{"compound": "orthorhombic Lu2Ir5InB2", "space_group": "Cmmm, #65", "method": "r²SCAN", "shear modulus [GPa]": 84, "Young's modulus [GPa]": 221}
{"compound": "orthorhombic Zn7Ga24O4N26", "space_group": "Imm2, #44", "method": "r²SCAN", "shear modulus [GPa]": 29, "Young's modulus [GPa]": 79}